First-principles data

crystal	system	theory	remark	result
Na–Mo pair (neutral atoms, isolated)	lowest-lying state found, unrestricted orbitals	scalar-relativistic r²SCAN	-	expectation value of S² (0.2 Å apart) 3.75; expectation value of S² (0.25 Å apart) 3.75; expectation value of S² (0.3 Å apart) 0.75; expectation value of S² (0.35 Å apart) 0.75; expectation value of S² (0.4 Å apart) 3.76; expectation value of S² (0.45 Å apart) 3.76
a-In-Ga-Zn-O (In:Ga:Zn = 3:1:1) containing an H_i defect	168-atom cell, configuration 2	HSE06 + transition-state theory with r²SCAN prefactors	a learned potential made the glass; the activation energy is too high, to judge by measurements; the highest saddle's energy is only estimated	activation energy of the defect's diffusivity (charge +1, 100 to 400 °C) 1.30 eV; log10 of the diffusivity's Arrhenius prefactor in cm²/s (charge +1, 100 to 400 °C) -1.0
rocksalt-structured GaN with 12.5% of its cation sites taken by Mg and 12.5% by Hf	σ = 0, single SQS configuration, Ga36Mg6Hf6N48	r²SCAN+rVV10	-	effective coordination number of Ga 5.9; mean bond length of Ga 2.118 Å; effective coordination number of Hf 5.9; mean bond length of Hf 2.170 Å; effective coordination number of Mg 5.9; mean bond length of Mg 2.192 Å
β-Si3N4(0001) slab terminated by 6.0 NH2 and 6.0 NH per square nanometer of surface	C atom (bonded to 3 H and Al; one of 2 alike) of intact adsorbed AlMe2Cl, coverage = 0.67/nm2	r²SCAN on r²SCAN+rVV10 geometries	-	Bader charge of C (ground state) -0.67 e; Bader charge of C (with the core hole, counting its charge) -1.35 e; adsorbate's gain of Bader electrons with the core hole (which overstates the charge transfer) 0.07
*AlH(CH3O) → *Al(CH3O) + *H on Al3Ta(110) (Al-terminated)	-	r²SCAN+rVV10//rev-vdW-DF2	the same calculation in rev-vdW-DF2 missed its lab check; the saddle is mainly another motion than the bond's breaking; the top lies below the separated reactants or products	activation barrier from the adsorbed reactant 0.88 eV
amorphous oxide with a metal composition of In:Ga:Zn = 4:2:3	In atom (bonded to 6 O; 2.54 Å from the defect) at interstitial H (charge +1; as a hydroxyl; nearest metals Ga at 2.5 Å, In at 2.5 Å, In at 2.6 Å, Ga at 2.7 Å and In at 2.8 Å)	HSE06 on r²SCAN geometries	such values missed their lab check, which had only other elements; a learned potential made the glass	quadrupole coupling C_Q of ¹¹⁵In -135 MHz
amorphous InGaZnO4	Ga atom (bonded to 4 O; 2.69 Å from the defect) at interstitial H (charge +1; as a hydroxyl; nearest metals In at 2.6 Å, Ga at 2.7 Å, Zn at 2.7 Å, Zn at 2.8 Å and Ga at 3.0 Å)	r2SCAN	such values missed their lab check; a learned potential made the glass	quadrupole coupling C_Q of ⁷¹Ga 8.7 MHz; field-gradient asymmetry η 0.65
fragmentation of gaseous Al(CF3)Cl into AlCl and CF3⁻ upon electron capture	-	B2GP-PLYP-D3(BJ)//ωB97X-D3(BJ)	not checked against measurements	thermochemical threshold energy at 0 K -0.41 eV